With r2SCANh, we obtain for the calcium rhodium oxide CaRhO3 in Cmcm, orthorhombic a calculated E_g (direct) of 1.21 eV and a mass per unit volume of 5.76 g/cm^3.
With GGA-PBEsol, we obtain for Zn2P2S6 in C2/m a calculated E_g (direct) of 2.35 eV.
With HSE, we obtain for KTh2AsSe3 in Cc a calculated E_g (direct) of 1.81 eV.
With r²SCAN, we obtain for the lithium vanadium chloride LiVCl3 in R3c, rhombohedral a calculated E_g (direct) of 2.13 eV.
With HSE, we obtain for KAuSe in Cmcm a calculated E_g (direct) of 3.15 eV.
Calculations on NiSiS in Pca2_1, orthorhombic with HSE yield a calculated E_g (direct) of 1.19 eV.
Calculations on the Rb-Au-Pb compound Rb3AuPb4 in Pmmn, orthorhombic with HSE yield a calculated E_g (direct) of 0.88 eV.
With HSE, we obtain for AgAuO2 in P21/c a calculated E_g (direct) of 2.21 eV, a mass per unit volume of 9.46 g/cm^3 and an energy relative to the most stable decomposition products of -16 meV atom⁻¹.
With HSE, we obtain for ordered Rb1.5Na0.5Se in Ibam, orthorhombic a calculated E_g (direct) of 2.74 eV.
With HSE, we obtain for the calcium yttrium tantalum oxide Ca2YTaO6 in R-3, rhombohedral a calculated E_g (direct) of 5.66 eV, a mass per unit volume of 5.53 g/cm^3 and an energy relative to the most stable decomposition products of 29 meV atom⁻¹.
Calculations on the silver iron iodide Ag2FeI4 in I-42m, tetragonal with r2SCAN+U+rVV10 yield a calculated E_g (direct) of 2.13 eV.
Calculations on TlAg3Se2 in P-3m1 with HSE yield a calculated E_g (direct) of 2.30 eV, a mass per unit volume of 6.22 g/cm^3 and an energy relative to the most stable decomposition products of 26 meV atom⁻¹.